Simulation summary

Au3Ta7O19 in #176, shells: Au 5d O 2p
functional: PBEsol-1/2 on Au 5d and O 2p
bandgap calculated with PBEsol-1/2 applied to the Au-5d and O-2p orbitals: 2.68 eV